Simulation summary

MS-PBEl gives HfNbCrN3 (space group C2/c) (remark: doubtful: it includes the strain energy of another functional's geometry) a formation energy of -1.02 eV per atom.
DFT (LDA) gives trigonal MgBeHg4Se6 (space group No. 156) (remark: doubtful: it includes the strain energy of another functional's geometry) a formation energy of -0.41 eV per atom.
rev-vdW-DF2 predicts that monoclinic Sc8SeS5Te6 (space group No. 6) has a formation energy of -1.57 eV per atom.
DFT-PBEsol predicts that monoclinic PtZn2Ag2 (space group No. 8) (remark: doubtful: it relaxed to a cell whose proportions differ from the given one's by over 8%) has a formation energy of -0.20 eV per atom.